First-principles data

Compound	Case	Theory	Remark	Thermochemical threshold energy at 0 K [eV]
gas-phase dissociative electron attachment e⁻ + InMe(hfac) → InMe⁻ + hfac	hfac: hexafluoroacetylacetonato	PBE0-D3(BJ)//ωB97X-D3(BJ)	not checked against measurements	2.51